Calculations on an initially bare In2O3(111) slab in the bixbyite structure with 1.7 O/nm² removed and 2 Cl added in place of each (in-plane supercell area: 1.78 nm2) with r²SCAN+rVV10 yield a shift of the vacuum level from the unmodified surface (against the potential deep in the slab) of 0.62 eV. Calculations on OH/H-terminated Si(100)-(2×1), one OH and one H per dimer with the OH all on one side of the row, with 0.8 OH per nm² replaced by Cl (in-plane supercell area: 1.18 nm2) with HSE06//r²SCAN+rVV10 (remark: r2SCAN+rVV10 missed its lab check on level shifts) yield a shift of the vacuum level from the unmodified surface (against the potential deep in the slab) of 0.39 eV. Calculations on a rearranged form of bare monoclinic HfO2(001), after replacing 5.7 O per nm² by S (1.05 nm² cell) with RPBE//r²SCAN+rVV10 (remark: a rebuilt layer, which a real surface needn't reach) yield a shift of the vacuum level from the unmodified surface (against the potential deep in the slab) of 0.88 eV. With RPBE//r²SCAN+rVV10, we obtain for β-Si3N4(0001) with 6.0 NH2 and 6.0 NH per nm², after replacing 4.0 NH2 per nm² by Br (1.50 nm² cell) a shift of the vacuum level from the unmodified surface (against the potential deep in the slab) of 1.61 eV. Calculations on a rearranged form of amorphous Al2O3 with F, after replacing 2.7 O per nm² by 2 F each (1.11 nm² cell) with r²SCAN+rVV10 (remark: one patch of a glass that a learned potential made) yield a shift of the vacuum level from the unmodified surface (against the potential deep in the slab) of 0.26 eV. Calculations on F-covered InP(110) at a coverage of 10.9 F atoms/nm², starting from the clean surface (in-plane supercell area: 1.47 nm2) with HSE06//r²SCAN+rVV10 (remark: a rebuilt layer, which a real surface needn't reach; r2SCAN+rVV10 missed its lab check on level shifts) yield a shift of the vacuum level from the unmodified surface (against the potential deep in the slab) of 0.80 eV. With RPBE//r²SCAN+rVV10, we obtain for initially bare AlN(10-10), after adsorbing 4.3 H per nm² (0.93 nm² cell) a shift of the vacuum level from the unmodified surface (against the potential deep in the slab) of 0.42 eV. Calculations on O-covered Ge(100) at 1.6 O atoms/nm², starting from the clean p(2×2) buckled-dimer surface (in-plane supercell area: 1.28 nm2) with HSE06//r²SCAN+rVV10 (remark: a rebuilt layer, which a real surface needn't reach; r2SCAN+rVV10 missed its lab check on level shifts) yield a shift of the vacuum level from the unmodified surface (against the potential deep in the slab) of 0.24 eV.